First-principles data

PBEsol gives Ni5Ga3 (Cmmm) (+1% uniaxial strain along [001]) a longest distance from Ni to its first shell of neighbours of 2.637 Å and a mean transverse strain of -0.358 %.
LDA predicts that CoGeNiSi (Pm, #6) ((001) in-plane biaxial strain of -1%) has a longest distance from Ni to its first shell of neighbours of 2.776 Å and a strain normal to the (001) plane of 1.028 %.
PBE predicts that PdNi3Ge4 (palladium nickel germanide) (Pm, #6) (P = 4.5 GPa) has a longest distance from Ni to its first shell of neighbours of 2.859 Å and a change in volume of -3.146 %.
PBE predicts that MnFePtNi (Pmm2) (remark: doubtful) has a longest distance from Ni to its first shell of neighbours of 2.750 Å.
PBE gives the Mn-Fe-Pd-Ni compound MnFePdNi5 (Amm2, #38) ((001) in-plane biaxial strain of +1.5%) a longest distance from Ni to its first shell of neighbours of 2.658 Å and a strain normal to the (001) plane of -1.706 %.
PBEsol predicts that Pt2Mo-type MoNi2 ((001) in-plane biaxial strain of +2%) has a longest distance from Ni to its first shell of neighbours of 2.642 Å and a strain normal to the (001) plane of -1.345 %.
PBEsol predicts that MgNi2P (magnesium nickel phosphide) (Pnma, #62) (+1% [001] uniaxial strain) has a longest distance from Ni to its first shell of neighbours of 2.840 Å and a mean transverse strain of -0.295 %.
PBEsol predicts that CoNi3Si8 (cobalt nickel silicide) (C2/m, #12) (-0.5% [010] uniaxial strain) has a longest distance from Ni to its first shell of neighbours of 2.343 Å and a mean transverse strain of 0.146 %.
PBE predicts that the Ni-Ti compound NiTi (P2_1/m, #11) ((010) in-plane biaxial strain of -4.5%) has a longest distance from Ni to its first shell of neighbours of 2.795 Å and a strain normal to the (010) plane of 5.124 %.
PBEsol predicts that the Co-Ni-Cu compound CoNi2Cu (C2/m, #12) ((001) in-plane biaxial strain of +2%) has a longest distance from Ni to its first shell of neighbours of 2.517 Å and a strain normal to the (001) plane of -1.977 %.
PBEsol predicts that Co3NiSi8 (Cmmm) (+1.6% biaxial strain in the (001) plane) has a longest distance from Ni to its first shell of neighbours of 2.358 Å and a strain normal to the (001) plane of -1.353 %.
PBEsol predicts that the Ni-W compound NiW (Pmm2, #25) ((001) in-plane biaxial strain of -1.5%) has a longest distance from Ni to its first shell of neighbours of 3.073 Å and a strain normal to the (001) plane of 1.684 %.
PBE predicts that the Mn-Fe-Ni compound Mn7FeNi8 (Fmmm, #69) (+1% [100] uniaxial strain) has a longest distance from Ni to its first shell of neighbours of 3.057 Å and a mean transverse strain of -0.460 %.
PBEsol predicts that the V-Ni-Cu compound VNiCu (Imm2, #44) (+1.5% [001] uniaxial strain) has a longest distance from Ni to its first shell of neighbours of 2.565 Å and a mean transverse strain of -0.417 %.
PBEsol gives RuNiSi2 (ruthenium nickel silicide) (P2_1, #4) ((001) in-plane biaxial strain of -1.2%) a longest distance from Ni to its first shell of neighbours of 2.848 Å and a strain normal to the (001) plane of 1.171 %.
PBEsol gives the Mn-Co-Ni compound MnCoNi2 (Pmm2, #25) ((001) in-plane biaxial strain of -3%) a longest distance from Ni to its first shell of neighbours of 2.492 Å and a strain normal to the (001) plane of 3.231 %.